Task: estimate the r2SCAN meta-GGA result for La$_{7}$Rh$_{3}$ (P6$_{3}$mc).
Answer: superconducting gap 0.58 meV, gap spread 16 %, London penetration depth 140 nm, coherence length 41 nm, Sommerfeld coefficient with phonon enhancement 42 mJ/(K² mol of formula units) and states of both spins at Fermi level 0.96 per eV per atom

Q: What does PBEsol + SOC give for testibiopalladite (PdSbTe)?
A: The superconducting gap is 0.017 meV, the London penetration depth is 61 nm, the coherence length is 4900 nm, the Sommerfeld coefficient with phonon enhancement is 4.2 mJ/(K² mol of formula units), the states of both spins at Fermi level is 0.43 per eV per atom and the plasma energy is 3.8 eV.

Q: What does r2SCAN meta-GGA give for Y3Ru (Pnma)?
A: The superconducting gap is 0.016 meV, the London penetration depth is 130 nm, the coherence length is 2300 nm, the Sommerfeld coefficient with phonon enhancement is 7.9 mJ/(K² mol of formula units), the states of both spins at Fermi level is 0.61 per eV per atom and the plasma energy is 1.8 eV.

Q: What does r2SCAN meta-GGA give for MgAgZn4 (F-43m)?
A: The superconducting gap is 0.018 meV, the London penetration depth is 37 nm, the coherence length is 8300 nm, the Sommerfeld coefficient with phonon enhancement is 4.8 mJ/(K² mol of formula units), the states of both spins at Fermi level is 0.25 per eV per atom and the plasma energy is 6.3 eV.

Task: estimate the PBEsol + SOC result for LaHf$_{2}$Ir$_{2}$ (I4/mmm).
Answer: superconducting gap 0.11 meV, London penetration depth 70 nm, coherence length 430 nm, Sommerfeld coefficient with phonon enhancement 16 mJ/(K² mol of formula units), states of both spins at Fermi level 0.91 per eV per atom and plasma energy 3.4 eV

Task: estimate the r2SCAN meta-GGA result for ZrTiN2 (P4/mmm).
Answer: superconducting gap 2.9 meV, gap spread 47 %, London penetration depth 37 nm, coherence length 28 nm, Sommerfeld coefficient with phonon enhancement 8.0 mJ/(K² mol of formula units) and states of both spins at Fermi level 0.41 per eV per atom

Task: estimate the r2SCAN meta-GGA result for Li$_{2}$AgAl (F$\bar{4}$3m).
Answer: superconducting gap 0.026 meV, London penetration depth 30 nm, coherence length 6500 nm, Sommerfeld coefficient with phonon enhancement 4.0 mJ/(K² mol of formula units), states of both spins at Fermi level 0.31 per eV per atom and plasma energy 7.8 eV

Q: What does r2SCAN meta-GGA give for La$_{2}$Zn$_{7}$In (P$\bar{4}$m2)?
A: The superconducting gap is 0.37 meV, the gap spread is 35 %, the London penetration depth is 56 nm, the coherence length is 170 nm, the Sommerfeld coefficient with phonon enhancement is 24 mJ/(K² mol of formula units) and the states of both spins at Fermi level is 0.61 per eV per atom.

Task: estimate the r2SCAN meta-GGA result for Ni2ZrSb (P63/mmc).
Answer: superconducting gap 0.20 meV, gap spread 70 %, London penetration depth 77 nm, coherence length 190 nm, Sommerfeld coefficient with phonon enhancement 11 mJ/(K² mol of formula units) and states of both spins at Fermi level 0.77 per eV per atom

Task: estimate the r2SCAN meta-GGA result for Y$_{2}$Ni$_{2}$Ga (Immm).
Answer: superconducting gap 0.032 meV, London penetration depth 59 nm, coherence length 2100 nm, Sommerfeld coefficient with phonon enhancement 9.1 mJ/(K² mol of formula units), states of both spins at Fermi level 0.56 per eV per atom and plasma energy 3.9 eV

Q: What does r2SCAN meta-GGA give for La$_{2}$Pd$_{2}$In (P4/mbm)?
A: The superconducting gap is 0.22 meV, the gap spread is 42 %, the London penetration depth is 72 nm, the coherence length is 240 nm, the Sommerfeld coefficient with phonon enhancement is 13 mJ/(K² mol of formula units) and the states of both spins at Fermi level is 0.71 per eV per atom.

Task: estimate the r2SCAN meta-GGA result for L12 Mg3In (Pm-3m).
Answer: superconducting gap 0.019 meV, London penetration depth 30 nm, coherence length 9300 nm, Sommerfeld coefficient with phonon enhancement 4.9 mJ/(K² mol of formula units), states of both spins at Fermi level 0.38 per eV per atom and plasma energy 7.8 eV

Task: estimate the r2SCAN meta-GGA result for Sc$_{3}$RuPt$_{2}$Ga$_{3}$ (P$\bar{6}$2m).
Answer: superconducting gap 0.14 meV, gap spread 40 %, London penetration depth 76 nm, coherence length 340 nm, Sommerfeld coefficient with phonon enhancement 17 mJ/(K² mol of formula units) and states of both spins at Fermi level 0.55 per eV per atom

Task: estimate the PBEsol + SOC result for La$_{3}$NiPt$_{2}$In$_{3}$ (P$\bar{6}$2m).
Answer: superconducting gap 0.28 meV, gap spread 15 %, London penetration depth 83 nm, coherence length 130 nm, Sommerfeld coefficient with phonon enhancement 32 mJ/(K² mol of formula units) and states of both spins at Fermi level 0.94 per eV per atom

Q: What does r2SCAN meta-GGA give for γ-Nb4N3 (I4/mmm)?
A: The superconducting gap is 1.7 meV, the gap spread is 120 %, the London penetration depth is 49 nm, the coherence length is 41 nm, the Sommerfeld coefficient with phonon enhancement is 11 mJ/(K² mol of formula units) and the states of both spins at Fermi level is 0.35 per eV per atom.

Q: What does PBEsol + SOC give for CaF2-type PtGa$_{2}$?
A: The superconducting gap is 0.29 meV, the gap spread is 18 %, the London penetration depth is 32 nm, the coherence length is 460 nm, the Sommerfeld coefficient with phonon enhancement is 4.4 mJ/(K² mol of formula units) and the states of both spins at Fermi level is 0.38 per eV per atom.

Q: What does PBEsol + SOC give for L12 Pt$_{3}$Zn?
A: The superconducting gap is 0.31 meV, the gap spread is 47 %, the London penetration depth is 48 nm, the coherence length is 150 nm, the Sommerfeld coefficient with phonon enhancement is 19 mJ/(K² mol of formula units) and the states of both spins at Fermi level is 1.23 per eV per atom.

Q: What does r2SCAN meta-GGA give for WRh$_{3}$ (P6$_{3}$/mmc)?
A: The superconducting gap is 0.074 meV, the London penetration depth is 52 nm, the coherence length is 760 nm, the Sommerfeld coefficient with phonon enhancement is 10 mJ/(K² mol of formula units), the states of both spins at Fermi level is 0.78 per eV per atom and the plasma energy is 4.5 eV.

Task: estimate the r2SCAN meta-GGA result for Nb$_{6}$RuIn (Pm$\bar{3}$).
Answer: superconducting gap 0.59 meV, gap spread 39 %, London penetration depth 72 nm, coherence length 72 nm, Sommerfeld coefficient with phonon enhancement 23 mJ/(K² mol of formula units) and states of both spins at Fermi level 0.76 per eV per atom

Task: estimate the PBEsol + SOC result for ZrAgSn$_{2}$ (P4/nmm).
Answer: superconducting gap 0.031 meV, London penetration depth 60 nm, coherence length 2400 nm, Sommerfeld coefficient with phonon enhancement 6.5 mJ/(K² mol of formula units), states of both spins at Fermi level 0.50 per eV per atom and plasma energy 3.9 eV

Q: What does r2SCAN meta-GGA give for V$_{3}$C$_{2}$ (R$\bar{3}$c)?
A: The superconducting gap is 1.4 meV, the gap spread is 43 %, the London penetration depth is 70 nm, the coherence length is 23 nm, the Sommerfeld coefficient with phonon enhancement is 15 mJ/(K² mol of formula units) and the states of both spins at Fermi level is 0.73 per eV per atom.

Task: estimate the r2SCAN meta-GGA result for La$_{3}$Ta$_{2}$N$_{6}$ (I4/mmm).
Answer: superconducting gap 0.043 meV, London penetration depth 82 nm, coherence length 2300 nm, Sommerfeld coefficient with phonon enhancement 4.1 mJ/(K² mol of formula units), states of both spins at Fermi level 0.11 per eV per atom and plasma energy 2.8 eV

Q: What does PBEsol + SOC give for CaPb$_{3}$ (Pm$\bar{3}$m)?
A: The superconducting gap is 0.026 meV, the London penetration depth is 68 nm, the coherence length is 4000 nm, the Sommerfeld coefficient with phonon enhancement is 3.6 mJ/(K² mol of formula units), the states of both spins at Fermi level is 0.27 per eV per atom and the plasma energy is 3.5 eV.

Task: estimate the r2SCAN meta-GGA result for LaPd$_{5}$ (P6/mmm).
Answer: superconducting gap 0.35 meV, gap spread 77 %, London penetration depth 64 nm, coherence length 110 nm, Sommerfeld coefficient with phonon enhancement 28 mJ/(K² mol of formula units) and states of both spins at Fermi level 1.17 per eV per atom